Calculated properties

rearranged form of amorphous SiO2 with OH, then modified (added HF: 2.8 per nm²), recoil ejection of SiF2 from the surface, kick along the outward normal to the group SiF2 as a whole, which has 2 Si-O bonds to the surface and whose Si lies 3.09 Å below the highest atom, 1.45 nm² cell at 0 K, one trajectory after a recoil of 20.83 eV, the departing fragment being the kicked atoms with any ligands that hung on them, less any that have broken away
functional: r2SCAN molecular dynamics
remark: a learned potential made the glass
Δz<sub>frag</sub> at t = 6.9 fs: 0.53 Å
Δz<sub>frag</sub> at t = 13.7 fs: 1.01 Å
Δz<sub>frag</sub> at t = 22.53 fs: 1.55 Å
Δz<sub>frag</sub> at t = 32.47 fs: 2.05 Å
Δz<sub>frag</sub> at t = 45.17 fs: 2.53 Å
Δz<sub>frag</sub> at t = 63.17 fs: 3.01 Å

hydroxylated monoclinic HfO2(001), with 7.6 bridging OH per nm², then modified (OH replaced by F: 0.9 per nm²), recoil ejection of Hf from the surface, kick along the outward normal to the Hf atom, which has 5 Hf-O and 1 Hf-F bonds to the surface and lies 1.75 Å below the highest atom, 1.06 nm² cell at 0 K, one trajectory after a recoil of 17.22 eV, the departing fragment being the kicked atoms with any ligands that hung on them, less any that have broken away
functional: r2SCAN molecular dynamics
remark: may be off, as the trajectory didn't conserve energy well
Δz<sub>frag</sub> at t = 135.95 fs: 3.51 Å
Δz<sub>frag</sub> at t = 174.29 fs: 4.01 Å
Δz<sub>frag</sub> at t = 211.62 fs: 4.50 Å
Δz<sub>frag</sub> at t = 248.35 fs: 5.00 Å